Computed values

With PBEsol ΔSCF on r²SCAN+rVV10 geometries, we obtain for an Al atom (bonded to 3 C, and to O of the surface) of intact adsorbed AlMe3 on amorphous HfO2 with 6.7 F per nm² (coverage 0.84 per nm²) (remark: its lab check passed, but had no case like this; one small patch, and a learned potential made the glass; the surface is metastable, as it has a lower form; its calibration, in a metal, may not carry over) a binding energy Eb of the aluminum 2p3/2 level with respect to the vacuum level of the surface without adsorbates (calibrated to one measured line) of 78.16 eV.

With r²SCAN ΔSCF on r²SCAN+rVV10 geometries, we obtain for an Al atom (in C3H9AlN; bonded to N, and to O and 2 Ir of the surface) of reacted AlH3(NMe3) (split into C3H11AlN (on Ir and O) and H (on Ir)) on Ir(111), with a quarter layer of O in fcc hollows (2×2) (coverage 0.98 per nm²) (remark: its lab check passed, but had no case like this; its calibration, in a metal, may not carry over; other products may be lower) a BE(Al 2p3/2) relative to the Fermi edge with single-line experimental calibration of 73.08 eV.

Calculations on a surface Al atom (bonded to 3 O, and to O of the adsorbate; 1.5 Å below the adsorbate-free surface's top heavy atom) beside intact adsorbed Ti(OiPr)4 on amorphous Al2O3 with 7.2 OH groups/nm² (coverage 0.45 × 10¹⁴ cm⁻²) with HSE06 ΔSCF on r²SCAN+rVV10 geometries (remark: its lab check passed, but had no case like this; one small patch, and a learned potential made the glass; the surface is metastable, as it has a lower form; its calibration, in a metal, may not carry over; a bond of the surface opens) yield a binding energy Eb of the aluminum 2p3/2 level with respect to the vacuum level of the surface without adsorbates (calibrated to one measured line) of 79.57 eV.

Calculations on a surface Al atom (bonded to 3 N, and to F of the adsorbate; 0.1 Å below the adsorbate-free surface's top heavy atom) beside reacted hexafluoroacetylacetone (enol) (split into C5H2F5O2 (on Al and N) and F (on Al)) on bare (10-10) face of AlN (coverage 1.08 × 10¹⁴ cm⁻²) with PBEsol ΔSCF on r²SCAN+rVV10 geometries (remark: its lab check passed, but had no case like this; its calibration, in a metal, may not carry over; other products may be lower) yield a binding energy Eb of the aluminum 2p3/2 level with respect to the vacuum level of the surface without adsorbates (calibrated to one measured line) of 78.34 eV.

Calculations on a surface Al atom (bonded to 7 Al, and to Cl and Ta of the adsorbate; 0.3 Å above the adsorbate-free surface's top heavy atom) beside the adsorbed product of the step TaCl5 → TaCl4* + Cl* on Al(111) (clean surface) (coverage 0.91 × 10¹⁴ cm⁻²) with r²SCAN ΔSCF on r²SCAN+rVV10 geometries (remark: its lab check passed, but had no case like this; the product may have lower forms) yield a BE(Al 2p3/2) relative to the Fermi edge with single-line experimental calibration of 73.18 eV, a ΔEB(Al 2p3/2) relative to the substrate line of 0.53 eV, an initial-state contribution to the substrate-referenced aluminum 2p3/2 binding-energy shift of 0.49 eV and a core-hole screening contribution to the Al 2p3/2 BE shift relative to the substrate signal of 0.04 eV.